{"formula": "HfP2S8", "sg": "C2/m", "xc": "r2SCAN+rVV10", "exfoliation energy (E_exf) [meV/Å²]": 14.2, "exfoliation energy E_exf [meV atom⁻¹]": 68, "single-layer ionization energy (IE) [eV]": 5.97, "1L electron affinity [eV]": 4.78}